Computed values

Within DFT-r2SCAN, orthorhombic Rh5 Sb2 Y1 (Immm) is found to have a bandwidth of hyperbolic dispersion of 0.00 eV and an average interband dielectric loss factor ε″ over the 800–2500 nm band of 39. Within DFT-r2SCAN, hexagonal Ge2 La1 Ni3 (P6<sub>3</sub>/mmc) is found to have a bandwidth of hyperbolic dispersion of 0.00 eV and an average interband dielectric loss factor ε″ over the 800–2500 nm band of 28.